DFT results

Q: What does MACE-MPA-0 (machine-learned potential) give for hexagonal InVTiC (P63mc, No. 186)?
A: The heat of formation is -0.54 eV per atom.

Q: What does SCAN+rVV10 give for Ca2Y2Au3 (R-3m) (remark: doubtful: it includes the strain energy of another functional's geometry)?
A: The heat of formation is -0.89 eV per atom.

Q: What does HSE06 give for rhombohedral PdCo4 (R-3m, No. 166) (remark: doubtful: it includes the strain energy of another functional's geometry)?
A: The heat of formation is -0.05 eV per atom.

Q: What does LDA give for Ga2Te5 (C2/m)?
A: The heat of formation is -0.21 eV per atom.

Q: What does PET-OMat-S (machine-learned potential) give for hexagonal GaMn3Hf3Sb2 (P-62m, No. 189)?
A: The heat of formation is -0.01 eV per atom.

Q: What does MS2 give for tetragonal red lead (P42/mbc, No. 135) (remark: doubtful: it includes the strain energy of another functional's geometry)?
A: The heat of formation is -1.09 eV per atom.
Measurements on it find a formation enthalpy of -718.4 kJ/mol (298.15 K).

Task: estimate the PBEsol result for Sr4SnPbS6 (C2).
Answer: heat of formation -1.62 eV per atom

Task: estimate the HSE06 result for tetragonal Ti4HfC2N3 (I4mm, No. 107) (remark: doubtful: it includes the strain energy of another functional's geometry).
Answer: heat of formation -1.51 eV per atom

Task: estimate the TM result for cubic AlNiCoNb (F-43m, No. 216) (remark: doubtful: it includes the strain energy of another functional's geometry).
Answer: heat of formation -0.40 eV per atom

Q: What does PBEsol give for tetragonal Ga3NiBa (I4mm, No. 107)?
A: The heat of formation is -0.40 eV per atom.

Q: What does WC give for trigonal InCdRbBr6 (P312, No. 149) (remark: doubtful: it includes the strain energy of another functional's geometry)?
A: The heat of formation is -1.18 eV per atom.

Q: What does LDA give for tetragonal rubidium calcium chloride (P4/mbm, No. 127) (remark: doubtful: it includes the strain energy of another functional's geometry)?
A: The heat of formation is -2.43 eV per atom.

Q: What does optB88-vdW give for rhombohedral Sn4Pt3 (R-3m, No. 166) (remark: doubtful: it includes the strain energy of another functional's geometry)?
A: The heat of formation is -0.31 eV per atom.

Task: estimate the PBEsol result for orthorhombic zinc telluride (Pmmn, No. 59).
Answer: heat of formation -0.31 eV per atom
Measurements on ZnTe (F-43m) find a formation enthalpy of -28.5 kcal/mol, or -0.618 eV/atom (298 K).

Q: What does HSE06 give for orthorhombic Cd3PbSe2Te2 (Amm2, No. 38)?
A: The heat of formation is -0.57 eV per atom.

Task: estimate the SCAN result for monoclinic In6GaAlN6As2 (Cm, No. 8) (remark: doubtful: it includes the strain energy of another functional's geometry).
Answer: heat of formation -0.15 eV per atom

Q: What does HSE06 give for monoclinic Ga3In3Zn2Sr2 (C2, No. 5)?
A: The heat of formation is -0.36 eV per atom.

Q: What does PBEsol give for rhombohedral Pt3PdTe8 (R-3, No. 148)?
A: The heat of formation is -0.31 eV per atom.

Task: estimate the HSE06 result for rhombohedral PdMnTe2 (R3m, No. 160) (remark: doubtful: it includes the strain energy of another functional's geometry).
Answer: heat of formation -0.44 eV per atom

Task: estimate the PET-OMAD-S (machine-learned potential) result for monoclinic ordered Ta0.75Nb0.25P (Cm, No. 8).
Answer: heat of formation -0.76 eV per atom

Task: estimate the PET-OMat-S (machine-learned potential) result for rhombohedral Ga2CuPt4La (R-3m, No. 166).
Answer: heat of formation -0.72 eV per atom

Task: estimate the PBEsol result for Ca2NH (Fd-3m).
Answer: heat of formation -0.88 eV per atom

Task: estimate the LDA result for orthorhombic Pd2ZrHfGe2 (Pmn21, No. 31) (remark: doubtful: it includes the strain energy of another functional's geometry).
Answer: heat of formation -0.93 eV per atom

Task: estimate the r2SCAN result for hexagonal Zn12ZrHfY2 (P-6m2, No. 187).
Answer: heat of formation -0.30 eV per atom

Task: estimate the r2SCAN result for monoclinic IrCaB (C2/m, No. 12).
Answer: heat of formation -0.64 eV per atom

Q: What does HSE06 give for orthorhombic AuPd4W (Pmmm, No. 47) (remark: doubtful: it includes the strain energy of another functional's geometry)?
A: The heat of formation is -0.13 eV per atom.

Task: estimate the vdW-DF2 result for hexagonal Ag3Ca3As2Sb (P-62m, No. 189) (remark: doubtful: it includes the strain energy of another functional's geometry).
Answer: heat of formation -0.70 eV per atom

Q: What does SOGGA give for monoclinic barium iridate (C2/c, No. 15) (remark: doubtful: it includes the strain energy of another functional's geometry)?
A: The heat of formation is -1.64 eV per atom.

Q: What does r2SCAN give for orthorhombic ZnBeGe2N4 (Ama2, No. 40) (remark: doubtful: two programs disagree under PBEsol)?
A: The heat of formation is -0.48 eV per atom.

Q: What does r2SCAN give for Cr3Pt3Au2 (Cmmm) (remark: not the ground state)?
A: The heat of formation is -0.15 eV per atom.

Q: What does r2SCAN give for cubic NiPdSb (F-43m, No. 216)?
A: The heat of formation is -0.22 eV per atom.

Task: estimate the PBEsol result for melilite-type MgBa2Ge2O7.
Answer: heat of formation -2.49 eV per atom